With r2SCAN+rVV10, we obtain for C14H28MnN6O4S2 (P-1) a shear modulus of 6.7 GPa, a Young's modulus of 17.5 GPa, a Poisson ratio of 0.30, a density of 1.49 g/cm³, a hydrostatic bulk modulus of 13.8 GPa and a universal anisotropy index of 3.3.
With r2SCAN meta-GGA, we obtain for Mg9In2Bi (P4/mmm) a shear modulus of 20.9 GPa, a Young's modulus of 54.2 GPa, a Poisson ratio of 0.29, a density of 3.99 g/cm³, a hydrostatic bulk modulus of 44.0 GPa and a universal anisotropy index of 0.04.
Calculations on Sr7Sb3O2 (I4/mmm) with r2SCAN+rVV10 yield a shear modulus of 26.9 GPa, a Young's modulus of 67.7 GPa, a Poisson ratio of 0.26, a density of 4.88 g/cm³, a hydrostatic bulk modulus of 46.4 GPa and a universal anisotropy index of 0.38.
Calculations on sulvanite-type Cu3TaS4 (P-43m) with r2SCAN meta-GGA yield a shear modulus of 26.9 GPa, a Young's modulus of 66.6 GPa, a Poisson ratio of 0.24, a density of 5.01 g/cm³, a hydrostatic bulk modulus of 42.3 GPa and a universal anisotropy index of 0.66.
Calculations on infinite-layer SrFeO2 (P4/mmm) with r2SCAN+U yield a shear modulus of 67.9 GPa, a Young's modulus of 170 GPa, a Poisson ratio of 0.26, a density of 5.25 g/cm³, a hydrostatic bulk modulus of 109 GPa and a universal anisotropy index of 0.95.
With r2SCAN+U, we obtain for BaAgFeF7 (Cc) a shear modulus of 19.1 GPa, a Young's modulus of 50.2 GPa, a Poisson ratio of 0.31, a density of 5.01 g/cm³, a hydrostatic bulk modulus of 43.4 GPa and a universal anisotropy index of 1.7.
Calculations on C18H15Cl6NO5 (P1) with r2SCAN+rVV10 yield a shear modulus of 5.9 GPa, a Young's modulus of 15.2 GPa, a Poisson ratio of 0.30, a density of 1.76 g/cm³, a hydrostatic bulk modulus of 12.4 GPa and a universal anisotropy index of 3.1.
Calculations on ScIr2Si2 (I4/mmm) with r2SCAN meta-GGA yield a shear modulus of 102 GPa, a Young's modulus of 261 GPa, a Poisson ratio of 0.28, a density of 10.3 g/cm³, a hydrostatic bulk modulus of 201 GPa and a universal anisotropy index of 0.32.
With r2SCAN+rVV10, we obtain for BaAg2GeSe3S (P1) a shear modulus of 16.8 GPa, a Young's modulus of 44.4 GPa, a Poisson ratio of 0.32, a density of 5.63 g/cm³, a hydrostatic bulk modulus of 38.4 GPa and a universal anisotropy index of 0.70.
With r2SCAN meta-GGA, we obtain for BaAu3Ga (I4mm) a shear modulus of 14.0 GPa, a Young's modulus of 39.5 GPa, a Poisson ratio of 0.41, a density of 11.2 g/cm³, a hydrostatic bulk modulus of 69.3 GPa and a universal anisotropy index of 2.0.
With r2SCAN meta-GGA, we obtain for Pd3AuSb6Te2 (R-3) a shear modulus of 35.8 GPa, a Young's modulus of 94.7 GPa, a Poisson ratio of 0.32, a density of 8.65 g/cm³, a hydrostatic bulk modulus of 88.0 GPa and a universal anisotropy index of 0.47.
Calculations on V10Ge6B (P-31m) with r2SCAN meta-GGA yield a shear modulus of 121 GPa, a Young's modulus of 294 GPa, a Poisson ratio of 0.21, a density of 7.09 g/cm³, a hydrostatic bulk modulus of 171 GPa and a universal anisotropy index of 0.11.